Computed values

With r²SCAN, we obtain for near-interfacial V_O defect with one N atom added, a-Al$_2$O$_3$ on a-InGa$_3$Zn$_2$O$_8$ (within non-crystalline InGa$_3$Zn$_2$O$_8$, 4.9 Å from interface no. 1) (remark: one site in one model; the glass itself may hold the carrier; the defect moves or rebonds away from this site; a lower electronic state wasn't relaxed; a nearby site is lower; a lower state of another sort isn't counted; includes a wider rearrangement of the stack; its depth differs with its charge; the same calculation in HSE06 missed its lab check) a transition level above valence band of amorphous InGa3Zn2O8 (+5/+3) of 0.15 eV.